Simulation summary

Crystal & Space group & Case & Theory & Result \\
\hline
(100)-oriented Fe1 Se2 Tl1 surface & No. 12 & film thickness 5.1 Å & PBEsol & DOS within ~0.2 eV of E$_F$ 0.680 states/eV per atom; spin polarization near the Fermi level -22.22 %; largest local spin magnetic moment μ$_{spin}$ 0.588 μB \\
Cd2 Mg1 Te3 & No. 4 & neutral tellurium vacancy (site 3 of 3), 24-atom simulation cell, with respect to the elemental phases & PBEsol & energy of formation 2.8 eV \\